rhombohedral Tl6PbCl8 (space group R-3) by r²SCAN+rVV10 -> calculated smallest direct gap including spin–orbit coupling (SOC) 3.16 eV
orthorhombic IrPd3Ge2 (space group Ibam) by DFT-r2SCAN -> R at λ = 450 nm 50 %, R at λ = 550 nm 52 %, R at λ = 633 nm 55 %, R at λ = 650 nm 55 %